DFT results

HSE06 gives HfZrCu2Ga2 [P-6m2] (-1% uniaxial strain along [0001]) a density of states within about 0.4 eV of the Fermi level of 0.514 states/eV per atom, an energy relative to the unstrained cell of 0.682 meV/atom and a uniaxial stress, positive in tension of -0.907 GPa. r2SCAN-L gives AuCuRu₄Sc₆ [I4/mmm] (strained +4.5% in shear between [100] and [001]) a density of states within about 0.4 eV of the Fermi level of 0.496 states/eV per atom. rSCAN gives Al₂BN₂P [P3m1] a density of states within about 0.4 eV of the Fermi level of 0.121 states/eV per atom. HSE06 gives rock-salt LuBi [Fm-3m] a density of states within about 0.4 eV of the Fermi level of 0.109 states/eV per atom. rSCAN gives Sn₃ZrS₇Te [P3m1] (uniaxially strained by +1.6% along [11̄00]) a density of states within about 0.4 eV of the Fermi level of 0.159 states/eV per atom. HISS gives Li₄Y₃Ge₄ [Immm] a density of states within about 0.4 eV of the Fermi level of 0.182 states/eV per atom. r2SCAN gives Fe₃RuTi₄ [I4/mmm] (ε_biax = -0.75% in the (001) plane) a density of states within about 0.4 eV of the Fermi level of 0.308 states/eV per atom, an energy relative to the unstrained cell of 2.570 meV/atom and a mean in-plane stress, positive in tension of -3.562 GPa. PBEsol gives Ga₇Pd₃ [Im3̄m] (remark: doubtful) a density of states within about 0.4 eV of the Fermi level of 0.275 states/eV per atom. LDA predicts that V3Se [I-42m] has a density of states within about 0.4 eV of the Fermi level of 0.978 states/eV per atom. PBEsol gives L21 GaMnCo₂ a density of states within about 0.4 eV of the Fermi level of 0.705 states/eV per atom, a spin polarisation near the Fermi level of 59.06 % and a largest spin moment on one atom of 2.652 μB. As measured, it has an ordered moment of 3 μB (L21, for Mn). PBEsol predicts that Ta₅Si₃ [I4/mcm] (at the lattice parameters of Pu₅Si₃) has a density of states within about 0.4 eV of the Fermi level of 0.652 states/eV per atom. PBEsol gives BiCu₆SbSe₈ [Amm2] (ε_biax = +1.2% in the (001) plane) (remark: doubtful: the average over energy may be far from the value at the Fermi level itself, and can even change the other way) a density of states within about 0.4 eV of the Fermi level of 0.548 states/eV per atom.